First-principles data

tetragonal Ta<sub>4</sub>N<sub>3</sub> (#139), Cu atom occupying a Ta lattice site (CuTa), vacancy-ordered rock-salt structure, lowest-energy inequivalent site
functional: r2SCAN
QTAIM atomic charge q(Cu): 0.16 e
magnetic moment on the Cu atom: 0 Bohr magnetons
defect relaxation volume: -0.8 Å^3
shortest Cu-N interatomic distance: 2.31 Å
shortest Cu-Ta interatomic distance: 2.65 Å

hexagonal SiC (#186), Cu interstitial at SF(4,1) on (0001), 4H polytype, Zhdanov stacking sequence running towards the silicon face, in the +1 charge state
functional: r2SCAN (VASP)
Bader charge of Cu at the lowest-energy site near the middle of the fault: 0.3 e
shortest Cu–C distance at the lowest-energy site near the fault centre: 1.962 Å